Calculated properties

formula & case & theory & remark & result \\
\hline
O_i in a supercell of m-HfO2(001) between TiN(111) electrode slabs & host: monoclinic HfO2, distance from electrode surface plane: 7.2 Å at interface 1, defects per unit area: 6.3×10¹³ cm⁻² & r2SCAN meta-GGA & one site in one model; the defect moves or rebonds away from this site; includes a wider rearrangement of the stack; only one void was searched; not checked against measurements & formation energy with E_F at the electrode Fermi level, relative to O2 molecules -4.93 eV \\
H on the O site of o-Hf0.5Zr0.5O2 sandwiched between TiN(111) electrodes having 5.6 more O per nm² & 1.9 Å from the outermost electrode layer at interface 1, site with 2 Hf + 3 Ti nearest neighbours, areal density 6.3×10¹³ cm⁻² & LAK & one site in one model; not checked against measurements & defect formation energy for electrons exchanged with the electrode Fermi level, with respect to H2 and O2 molecules 5.20 eV \\
Al_Hf substitutional defect in the Ti3AlC(001)/m-HfO2(001)/Ti3AlC(001) heterostructure & interface 1, 2.8 Å from the electrode's outer plane, site bound to 6 O, 7.5×10¹³ /cm² & GGA-PBEsol & one site in one model; not checked against measurements & defect formation energy with E_F at the electrode's Fermi level, referenced to bulk fcc Al and hcp Hf 0.97 eV \\
F on O's site in a stack of orthorhombic Hf0.5Zr0.5O2 between W(001) electrodes & 9.0 Å from the electrode's outer plane at interface 2, in the orthorhombic Hf0.5Zr0.5O2, at a site bonded to 1 Hf + 2 Zr, 7.5×10¹³ per cm² & r2SCAN meta-GGA & one site in one model; not checked against measurements & defect formation energy for electrons exchanged with the electrode Fermi level, with respect to F2 and O2 molecules 0.26 eV \\
oxygen vacancy in TaN(001)/a-HfO2/TaN(001) stack (+4.8 O/nm²) & 4-fold Hf-coordinated site in a-HfO2, 7.9 Å from the electrode's outermost plane at interface 1, 8.0×10¹³ cm⁻² & HSE06 hybrid DFT & one site in one model; only metastable here; not checked against measurements & formation energy with E_F at the electrode Fermi level, relative to O2 molecules 5.96 eV; ΔE(O at this site + existing V_N in electrode → O on the N site), negative if downhill 4.41 eV; energy to move O from this site to the nearer interface (negative if favorable) 2.76 eV \\
oxygen vacancy in TaN(001)/a-SiO2/TaN(001) stack (+4.0 O/nm²) & 2-fold Si-coordinated site in a-SiO2, 3.9 Å from the electrode's outermost plane at interface 2, 8.0×10¹³ cm⁻² & r2SCAN meta-GGA & one site in one model; not checked against measurements & formation energy with E_F at the electrode Fermi level, relative to O2 molecules 4.57 eV; energy to move O from this site to the nearer interface (negative if favorable) 0.83 eV \\
N vacancy in a stack of amorphous HfO2 and amorphous SiO2 between TiN(001) electrodes with 1.7 more O per nm² & 4.2 Å inside the electrode from interface 1 (with the amorphous HfO2), at a site bonded to 6 Ti, 8.6×10¹³ per cm² & HSE06 hybrid DFT & one site in one model; not checked against measurements & formation energy with E_F at the electrode Fermi level, relative to N2 molecules 2.51 eV \\
Ti on Al's site in a stack of amorphous Al2O3 between TiN(001) electrodes & 2.0 Å from the electrode's outer plane at interface 1, at a site bonded to 4 O, 8.6×10¹³ per cm² & r2SCAN meta-GGA & one site in one model; the defect moves or rebonds away from this site; includes a wider rearrangement of the stack; not checked against measurements & formation energy at the electrode's Fermi level (against hcp Ti and fcc Al) 0.35 eV \\
an O vacancy in a stack of monoclinic HfO2(010) between Mo(110) electrodes with 5.6 more O per nm² & 6.9 Å from the electrode's outer plane at interface 2, in the monoclinic HfO2, at a site bonded to 4 Hf, 9.4×10¹³ per cm² & r2SCAN meta-GGA & one site in one model; not checked against measurements & formation energy with E_F at the electrode Fermi level, relative to O2 molecules 6.75 eV; O scavenging energy, site to electrode interstitial (negative if favorable) 5.90 eV; energy to move O from this site to the nearer interface (negative if favorable) 2.77 eV \\
F on O's site in a stack of monoclinic HfO2(001) between TaC(001) electrodes & 2.1 Å from the electrode's outer plane at interface 1, at a site bonded to 2 Hf + 1 Ta, 7.5×10¹³ per cm² & LAK & one site in one model; only metastable here; not checked against measurements & defect formation energy for electrons exchanged with the electrode Fermi level, with respect to F2 and O2 molecules 0.14 eV \\
nitrogen vacancy in a stack of (010)-oriented monoclinic ZrO2 between two TiN(001) electrodes & depth in electrode 4.2 Å (from interface 1), coordination 6 Ti, sheet density 9.2×10¹³ cm⁻² & GGA-PBEsol & one site in one model; not checked against measurements & formation energy with E_F at the electrode Fermi level, relative to N2 molecules 2.53 eV \\
substitutional F on the O site in the Pt(111)/m-HfO2(010)/Pt(111) metal–insulator–metal stack & in m-HfO2, 9.7 Å from the outermost atomic plane of the electrode at interface 1, coordinated by 3 Hf, 9.4×10¹³ cm⁻² & LAK & one site in one model; run without spin; not checked against measurements & defect formation energy for electrons exchanged with the electrode Fermi level, with respect to F2 and O2 molecules -0.56 eV \\
interstitial H atom in a stack of amorphous SiO2 between two Mo(110) electrodes, with 1.8 excess O atoms per nm² & distance 4.9 Å to the electrode's outermost atomic plane, interface 1, in the a-SiO2 layer, 8.9×10¹³ cm⁻² & LAK & one site in one model; includes a wider rearrangement of the stack; only one void was searched; not checked against measurements & formation energy with E_F at the electrode Fermi level, relative to H2 molecules -1.63 eV \\
interstitial O in a stack of amorphous Ta2O5 between TiN(001) electrodes & 1.9 Å from the electrode's outer plane at interface 1, 8.6×10¹³ per cm² & LAK & one site in one model; the defect moves or rebonds away from this site; not checked against measurements & formation energy with E_F at the electrode Fermi level, relative to O2 molecules -3.43 eV \\
La on Al's site in a stack of amorphous Al2O3 between Mo(110) electrodes & 8.5 Å from the electrode's outer plane at interface 1, in the amorphous Al2O3, at a site bonded to 4 O, 8.9×10¹³ per cm² & r2SCAN meta-GGA & one site in one model; includes a wider rearrangement of the stack; not checked against measurements & formation energy at the electrode's Fermi level (against double hcp La and fcc Al) -1.53 eV \\
O vacancy in a stack of amorphous Al2O3 sandwiched between TaN(001) electrodes & 3-fold Al-coordinated site in a-Al2O3, 7.1 Å from the electrode's outermost plane at interface 1, 8.0×10¹³ cm⁻² & HSE06 hybrid DFT & one site in one model; not checked against measurements & formation energy with E_F at the electrode Fermi level, relative to O2 molecules 6.43 eV; energy to move O from this site to the nearer interface (negative if favorable) 1.39 eV \\